Computed values

| Compound | Symmetry | Functional | Result |
|---|---|---|---|
| BaEuH2Br2 | P4mm | r2SCAN meta-GGA | mean Bader charge (Ba) 1.48 e; mean Bader charge (Eu) 1.51 e; mean Bader charge (H) -0.71 e; mean Bader charge (Br) -0.79 e |
| C8H12CdCl2N6O6 | P-1 | r2SCAN+rVV10 | mean Bader charge (Cd) 1.26 e; mean Bader charge (C) 0.88 e; mean Bader charge (O) -0.91 e; mean Bader charge (N) -0.94 e; mean Bader charge (H) 0.35 e; mean Bader charge (Cl) -0.69 e |